Q: What does DFT (LDA) give for Mn2CuGe [P4/mmm]?
A: The near-Fermi-level density of states (DOS, window half-width ≈ 0.2 eV) is 0.709 states/eV per atom, the ⟨vF⟩ is 2.391 10⁵ m/s, the spin polarization P close to the Fermi level is 10.62 % and the maximum spin magnetic moment on a single atom is 2.269 Bohr magnetons.

Q: What does HSE12 give for Cr3Rh [Pm-3m]?
A: The near-Fermi-level density of states (DOS, window half-width ≈ 0.2 eV) is 0.679 states/eV per atom and the ⟨vF⟩ is 5.961 10⁵ m/s.

Q: What does HISS+SOC give for TiNbWAl [P4mm] (at a pressure of 2.5 GPa)?
A: The near-Fermi-level density of states (DOS, window half-width ≈ 0.2 eV) is 0.287 states/eV per atom and the ⟨vF⟩ is 3.991 10⁵ m/s.

Task: estimate the HISS result for Ti3Si2 [P4/mbm].
Answer: near-Fermi-level density of states (DOS, window half-width ≈ 0.2 eV) 0.512 states/eV per atom